[DFT-HSE06] PrB3O6 (10-1) (C2/c), outermost layer 2 O, subsurface B, from the bulk band edges (remark: 4f levels left out): valence band maximum below the vacuum level = 7.81 eV